Simulation summary

| crystal | symmetry | functional | remark | calculated band gap [eV] |
|---|---|---|---|---|
| LiY2NbO6 | P21/c | HSE06 | - | 5.15 |
| C15H13NO5S | P-1 | HSE06 | - | 2.35 |
| CaAmV2O8 | #119 | r2SCAN | - | 0.61 |
| RbBBr4 | #63 | HSE06 | - | 5.94 |
| CrPaF6 | #139 | HSE06 | - | 3.39 |
| C4H7NO2S | #19 | r2SCAN+rVV10 | - | 4.76 |
| KAgMoCl6 | #163 | HSE06 | - | 1.12 |
| InAsS3 | #62 | HSE06 | - | 1.66 |
| Na2FeReO6 | #148 | HSE06 | - | 2.63 |
| Sr2ZnAs2 | P-6m2 | HSE06 | - | 0.00 |
| RbV2Br6 | C2/m | HSE06 | - | 1.14 |
| Cr2MoO8 | #8 | r2SCAN+U+rVV10 | - | 1.36 |
| Sr3Co2CmO8 | Cm | r2SCAN+U | - | 0.00 |
| C12H16FeN6O2S2 | #2 | HSE06 | - | 2.45 |
| Rb5F6 | #12 | HSE06 | - | 0.00 |
| ZnNbO3F | C2/m | r2SCAN | - | 4.16 |
| LiCdInF6 | #102 | HSE06 | - | 6.10 |
| LaCoRuGe2 | I-4m2 | r2SCAN | - | 0.00 |
| yavapaiite-type BaHf(PO4)2 | - | HSE06 | - | 6.82 |
| Na4CoIr3S8 | #166 | HSE06 | - | 1.69 |
| Nb10Ga6C | P-31m | r2SCAN | - | 0.00 |
| Hf2Co2Sn | P4/mbm | r2SCAN | - | 0.00 |
| CdCr4Se8 | #216 | HSE06 | - | 0.00 |
| ZrMo6S8 | R-3 | r2SCAN | - | 0.28 |
| KCdSbCl6 | #149 | r2SCAN+rVV10 | - | 3.70 |
| HfCoAs | #62 | HSE06 | - | 0.00 |
| PdCuIn4 | I422 | r2SCAN | - | 0.00 |
| K2Na4Be2O5 | #136 | HSE06 | - | 4.14 |
| InSn2Bi | #139 | HSE06 | - | 0.00 |
| Sr2LuOsO6 | #14 | HSE06 | - | 2.13 |
| KPuGeS3 | P21/m | HSE06 | - | 1.44 |
| HoMn2O5 | #55 | HSE06 | 4f levels left out | 3.07 |